r2SCAN run on LiMn2Ni9 in P4/mmm, (100) surface finished: surface energy per unit area = 2.26 J/m2
r2SCAN run on RaZr2O5 in C2/m, (001) surface (remark: may be polar) finished: surface energy per unit area = 1.51 J/m2
r2SCAN run on Pd₃Cu₁₃(0 0 1) surface in P4/mmm finished: surface energy per unit area = 1.74 J/m2
r2SCAN run on Ba₃Sn₅(1 1 1) surface in Cmcm finished: surface energy per unit area = 0.47 J/m2